First-principles data

r2SCAN run on TaRb3Br2F6 [C2/m] finished: hole eff. mass (b direction) = 2.5 m0, c-axis hole effective mass = 5.4 m0
r²SCAN+rVV10 run on C18H15AlCl3P [P-1] finished: hole effective mass mh* at 16° to the [01−1] axis = 11 m0, hole effective mass mh* at 14° to the [011] axis = 17 m0, mh at 4° to the (100) plane normal = 26 m0